interstitial-site O at the 86° asymmetric boundary joining (8 -9 1 5) and (4 -3 -1 -15) grain surfaces in Ru (hcp), 143 sites prescreened with a machine-learned potential, this one at rank 2 from the most stable, 0.97 solute atoms per square nanometre
functional: DFT (r2SCAN)
shortest O-Ru distance: 1.96 Å
Bader charge of the O solute: -0.97 e
Voronoi volume of the O solute: 10.8 Å³